DFT (PBEsol) predicts that CoPt2Ni9 [P-3m1] (+1% biaxial strain in the (0001) plane) has a density of states within about 0.4 eV of the Fermi level of 1.450 states/eV per atom, a spin polarisation near the Fermi level of -59.27 %, a largest spin moment on one atom of 1.893 μB, an energy relative to the unstrained cell of 3.264 meV/atom and a mean in-plane stress, positive in tension of 4.502 GPa.